Simulation summary

Task: estimate the phonons alone in r2SCAN, at 300 K result for MoSi4Ti [P4/mmm] (spin-orbit: if heavy).
Answer: phonon-limited electrical resistivity at 300 K (r2SCAN, including any spin-orbit correction) 22.63 uOhm cm and r2SCAN electron mean free path at 300 K, including any spin-orbit correction 8.3 nm